compound & space group & case & theory & remark & substitution energy [eV] \\
\hline
Al$_8$CaBa & Cmmm, No. 65 & Rb$_{Ba}$, 1 in every 4 substituted & DFT-PBE & - & 1.61 \\
Mn & Fm$\bar{3}$m, No. 225 & Co$_{Mn}$, 1 in every 27 substituted & DFT-r2SCAN & doubtful & 0.34 \\
MoWS$_3$Se & P3m1, No. 156 & Fe$_{Mo}$, 1 in every 4 substituted & PBE+D3(BJ) & - & 2.47 \\
La$_3$Si$_2$ & P4/mbm, No. 127 & Sr$_{La}$ (4-fold site), 1 in every 18 substituted & PET-OMAD-S (machine-learned potential) & - & 0.30 \\
2H-SnS2 & P-3m1 & Ga substituting for Sn, 1 in 9 & SevenNet-0+D3(BJ) (machine-learned potential) & - & 0.17 \\
Ir$_2$P & Fm$\bar{3}$m, No. 225 & As$_{P}$, 1 in every 8 substituted & optB88-vdW & doubtful: it includes the strain energy of another functional's geometry & 1.72 \\
Hf4WC5 & R-3m & Ti substituting for Hf (site 1 of 2), 1 in 12 & DFT-r2SCAN & doubtful: it includes the strain energy of another functional's geometry & 0.29 \\
ReTiSi & P31m, No. 157 & Ag$_{Re}$, 1 in every 9 substituted & AM05 & doubtful: it includes the strain energy of another functional's geometry & 1.79 \\
Cd$_2$SSe & Pm, No. 6 & P$_{Se}$ (site 2 of 4), 1 in every 8 substituted & DFT-r2SCAN & doubtful: it includes the strain energy of another functional's geometry & 2.38 \\
NiCoTi$_2$Si$_8$ & Cmmm, No. 65 & Sc$_{Ti}$, 1 in every 4 substituted & DFT-r2SCAN & doubtful: it includes the strain energy of another functional's geometry & 0.20 \\
Zn$_3$CdO$_4$ & Pm, No. 6 & Cu$_{Zn}$ (site 1 of 3), 1 in every 12 substituted & WC & doubtful: it includes the strain energy of another functional's geometry & 2.77 \\
NbSiC$_2$ & P3m1, No. 156 & Sc$_{Nb}$ (site 2 of 2), 1 in every 8 substituted & DFT-PBEsol & doubtful: it includes the strain energy of another functional's geometry & -0.09 \\
PbAlRh$_4$Zr$_2$ & R$\bar{3}$m, No. 166 & Ta$_{Zr}$, 1 in every 8 substituted & PET-OMat-S (machine-learned potential) & - & 1.01 \\
NbSrKPO$_6$ & F$\bar{4}$3m, No. 216 & Ta$_{Nb}$, 1 in every 4 substituted & DFT-r2SCAN & - & -0.04 \\
NbGeSb & P4/nmm & As substituting for Sb, 1 in 8 & PET-OMat-S (machine-learned potential) & - & -0.20 \\
SiGe & Imm2, No. 44 & Sn$_{Ge}$ (site 3 of 3), 1 in every 15 substituted & DFT (LDA) & doubtful: it includes the strain energy of another functional's geometry & 0.38 \\
SnSi5Ge5C & Pm & Al substituting for Si (site 1 of 5), 1 in 10 & PET-OMAD-S (machine-learned potential) & - & -0.92 \\
HgCuBa$_2$S$_4$ & P4/mmm, No. 123 & Se$_{S}$ (5-fold site), 1 in every 16 substituted & MACE-MPA-0 (machine-learned potential) & - & -0.08 \\
In4Ga2PAs5 & P3m1 & Sn substituting for As (site 2 of 5), 1 in 15 & DFT-PBE & doubtful: it includes the strain energy of another functional's geometry & 1.40 \\
Ti3MoCN3 & Amm2 & Bi substituting for Mo, 1 in 4 & PET-OMat-S (machine-learned potential) & - & 5.35 \\
Zr$_2$SnHfO$_6$S$_2$ & Fmm2, No. 42 & Cu$_{Zr}$, 1 in every 4 substituted & MACE-MPA-0 (machine-learned potential) & - & 7.95 \\
GaInN$_2$ & P$\bar{4}$m2, No. 115 & Ge$_{Ga}$, (001)-oriented, in-plane biaxial strain of -2%, 1 of 8 sites doped & DFT-PBEsol & doubtful: it includes the strain energy of another functional's geometry & 0.80 \\
SnHfO$_4$ & Pmn2$_1$, No. 31 & Bi$_{Sn}$, 1 in every 4 substituted & DFT-r2SCAN & doubtful: it includes the strain energy of another functional's geometry & 3.27 \\
C15 Ni$_2$Y & - & Co$_{Ni}$, 1 in every 16 substituted & PET-OMat-S (machine-learned potential) & - & 0.42 \\